## Cu3Hg2I7 [C2221, orthorhombic]
HSE06 with spin-orbit coupling results
excess of the least direct gap over the band gap by HSE06 with spin-orbit coupling: 0.00 eV
narrowing of HSE06's band gap by spin-orbit coupling: 0.20 eV

## CuHg2Be2GaTe6 [P2221, orthorhombic]
HSE06 with spin-orbit coupling results
excess of the least direct gap over the band gap by HSE06 with spin-orbit coupling: 0.06 eV
narrowing of HSE06's band gap by spin-orbit coupling: 0.27 eV

## Li3Nb2VO6 [Cmcm, orthorhombic]
HSE06 with spin-orbit coupling results
excess of the least direct gap over the band gap by HSE06 with spin-orbit coupling: 0.00 eV
narrowing of HSE06's band gap by spin-orbit coupling: 0.00 eV

## Cu2MgSiTe4 [Pmn21, orthorhombic]
HSE06 with spin-orbit coupling results
excess of the least direct gap over the band gap by HSE06 with spin-orbit coupling: 0.05 eV
narrowing of HSE06's band gap by spin-orbit coupling: 0.23 eV

## Cu2MgGeSe4 [I-42m, tetragonal]
HSE06 with spin-orbit coupling results
excess of the least direct gap over the band gap by HSE06 with spin-orbit coupling: 0.00 eV
narrowing of HSE06's band gap by spin-orbit coupling: 0.08 eV

## LiBi3O8 [Immm, orthorhombic]
HSE06 with spin-orbit coupling results
excess of the least direct gap over the band gap by HSE06 with spin-orbit coupling: 0.00 eV
narrowing of HSE06's band gap by spin-orbit coupling: -0.05 eV

## Cu2ZnSiSe4 [Pc]
HSE06 with spin-orbit coupling results
excess of the least direct gap over the band gap by HSE06 with spin-orbit coupling: 0.00 eV
narrowing of HSE06's band gap by spin-orbit coupling: 0.08 eV

## GeTe2 [I-42d, tetragonal]
HSE06 with spin-orbit coupling results
excess of the least direct gap over the band gap by HSE06 with spin-orbit coupling: 0.68 eV
narrowing of HSE06's band gap by spin-orbit coupling: 0.22 eV